## reaction MoCp(CO)2(NO)(g) + 14/5 CH3OH(g) → Mo(s) + 3/5 CpH(g) + 29/5 HCHO(g) + HCN(g)
CCSD(T) with measured sublimation enthalpies results
298 K reaction enthalpy: 3.64 eV

## reaction Ru(CH2CHCH2)2(cod)(g) + 3 CH3CH(CH3)OH(g) → Ru(s) + 3 CH3C(CH3)O(g) + 14/3 CH3CHCH2(g), cod: 1,5-cyclooctadiene
ωB97M-V with measured sublimation enthalpies results
remark: this method missed its lab check
298 K reaction enthalpy: -0.06 eV

## reaction Rh(acac)(CO)2(g) + 3 N2O(g) → Rh(s) + 7 CO(g) + 7/2 H2(g) + 3 N2(g), acac: acetylacetonate
ωB97M-V with measured sublimation enthalpies results
remark: this method missed its lab check
298 K reaction enthalpy: -4.18 eV

## reaction IrCp(CO)2(g) + 9/4 H2(g) → Ir(s) + 3/4 CpH(g) + 2 CO(g) + 5/4 CH4(g)
ωB97M-V with measured sublimation enthalpies results
remark: this method missed its lab check
298 K reaction enthalpy: -0.67 eV